With GGA-PBEsol, we obtain for FeSrGe [P4/nmm, tetragonal] (remark: not the ground state; without LO-TO splitting) a top optical phonon of 269 cm⁻¹. With rVV10, we obtain for ordered Hf0.2Zr0.8Se2 [P-3m1, trigonal] ([11-20] axis strained by +3%, remaining dimensions unchanged) (remark: without LO-TO splitting) a top optical phonon of 239 cm⁻¹. With r²SCAN, we obtain for GaInCdSe2Te2 [C2, monoclinic] (under uniaxial strain of +1.2% in the [001] direction) (remark: without LO-TO splitting) a top optical phonon of 237 cm⁻¹. With r²SCAN, we obtain for MoTiGeC3 [P3m1, trigonal] (+1.6% (0001) biaxial strain, out-of-plane dimension fixed) (remark: without LO-TO splitting) a top optical phonon of 722 cm⁻¹.